Simulation summary

crystal & method & remark & E_act vs. separately adsorbed reactants [eV] \\
\hline
the reaction cyclo[C(C(C)(CH))CHCHC(CH2)CHCH]* + O* → cyclo[C(C(C)2)CHCHC(CH2)CHCH]* + OH* on Ru(0001) & r2SCAN+rVV10//rev-vdW-DF2 & the same calculation in rev-vdW-DF2 missed its lab check & 1.70 \\
the reaction HI* + F* → HF* + I* on Mo(110) & rev-vdW-DF2 & this method missed its lab check & 0.04 \\